CeRhAl4Si2 in P4/mmm by r2SCAN => mass per unit volume 4.74 g/cm3, formation energy ΔEcp relative to the most competing phases -52 meV atom⁻¹, cohesive energy 4.81 eV atom⁻¹, total density of states (TDOS) at EF 0.36 per eV per atom
F₈IrRb in C2 by r2SCAN => largest local moment 1.17 μB, magnetisation μ0M 0.00 T, energy by which FM order is favored over the best competing order -3 meV per magnetic atom
BCo₃O₅ in P2/m by r2SCAN+U => enthalpy of formation -1.66 eV atom⁻¹
ScAlO3 in R-3 by HSE06 => computed bandgap 6.37 eV
AlBMg₃N₄ in P2/m by PBE => computed min. direct gap 2.38 eV
Fe₃Rh₄Sb₅ in P4̄3m by r2SCAN => enthalpy of formation -0.21 eV atom⁻¹
La2Fe5Co9Zn3 in R3m by r2SCAN => total magnetic moment per atom 1.40 μ_B/atom
Li2Fe3VO8 in Amm2 by HSE06 => computed bandgap 3.26 eV
Ba₆Cr₅O₁₆Si in R3 by r2SCAN => mean atomic volume 14.4 Å^3/atom
CaAgBr3 in P-3m1 by G0W0 with the Bethe-Salpeter equation (from r2SCAN) => computed G0W0+BSE optical gap 2.92 eV, lowest direct excitonic transition energy from G₀W₀ and the Bethe–Salpeter equation 2.92 eV, computed Eb of the optical-gap exciton 0.80 eV
Co₃Rb₂S₄ in Ibam by r2SCAN => computed min. direct gap 1.00 eV
potassium dititanate in C2/m by r2SCAN+rVV10 => total magnetic moment per atom 0.00 μ_B/atom
GaNi₆Se₂ in I4mm by PBEsol => total magnetic moment per atom 0.00 μ_B/atom
AsMnNi in Pnma by r2SCAN+rVV10 => mass per unit volume 7.63 g/cm3, cohesive energy 4.22 eV atom⁻¹, total density of states (TDOS) at EF 0.246 per eV per atom
Co₂MnP in Fm3̄m by r2SCAN => largest local moment 3.35 μB, magnetisation μ0M 1.61 T, unsigned degree of spin polarisation at EF 100 %, energy by which FM order is favored over the best competing order 236 meV per magnetic atom
Mg₂Mn₂OP₂ in I4/mmm by r2SCAN+rVV10 => mean atomic volume 15.3 Å^3/atom